Computed values

rVV10 gives trigonal PtSnS2Te2 (space group No. 156) (remark: doubtful: it relaxed to a cell whose proportions differ from the given one's by over 8%) an elastic constant C33 of 39.40 GPa, an elastic constant C44 of 10.92 GPa and a ν_H of 0.363.
rVV10 predicts that tetragonal Nb4Si3GeS4 (space group No. 121) has an elastic constant C33 of 141.5 GPa, an elastic constant C44 of 78.92 GPa and a ν_H of 0.274.
DFT (PBEsol) gives tetragonal Sn2Rh2Sr (space group No. 139) an elastic constant C33 of 126.3 GPa, an elastic constant C44 of 38.98 GPa, an intraband plasma frequency ω_p (isotropic average) of 3.832 eV, an ω_p (basal plane) of 3.335 eV, a c-axis Drude plasma frequency of 4.670 eV and a ⟨ρλ⟩ (orientational average) of 21.07 10⁻¹⁶ Ω m².
DFT (PBEsol) gives rhombohedral CdSrNBr (space group No. 166) an elastic constant C33 of 104.1 GPa, an elastic constant C44 of 16.58 GPa, a ν_H of 0.323, a longitudinal sound speed in the polycrystalline material of 4.030 km/s, a polycrystalline transverse sound velocity of 2.063 km/s and a θ_D from the mean sound velocity of 251.5 K.
DFT-LDA predicts that tetragonal AlGa4Sb4As (space group No. 119) has an elastic constant C33 of 90.60 GPa, an elastic constant C44 of 43.72 GPa, a ν_H of 0.249, an empirically estimated Vickers hardness of 5.332 GPa, a longitudinal sound speed in the polycrystalline material of 4.431 km/s and a polycrystalline transverse sound velocity of 2.561 km/s.
DFT (PBEsol) gives tetragonal Zn2PtCa (space group No. 123) an elastic constant C33 of 115.4 GPa, an elastic constant C44 of 28.81 GPa, an intraband plasma frequency ω_p (isotropic average) of 6.667 eV, an ω_p (basal plane) of 6.610 eV, a c-axis Drude plasma frequency of 6.778 eV and a ⟨ρλ⟩ (orientational average) of 10.11 10⁻¹⁶ Ω m².
DFT (PBEsol) predicts that tetragonal AlGa2InP4 (space group No. 82) has an elastic constant C33 of 119.2 GPa, an elastic constant C44 of 58.01 GPa, a ν_H of 0.265, an empirically estimated Vickers hardness of 6.771 GPa, a longitudinal sound speed in the polycrystalline material of 5.969 km/s and a polycrystalline transverse sound velocity of 3.377 km/s.
DFT (PBEsol) predicts that RbRhS2 (space group R-3m) has an elastic constant C33 of 93.43 GPa, an elastic constant C44 of 38.02 GPa, a ν_H of 0.270, a longitudinal sound speed in the polycrystalline material of 4.927 km/s, a polycrystalline transverse sound velocity of 2.764 km/s and a θ_D from the mean sound velocity of 335.3 K.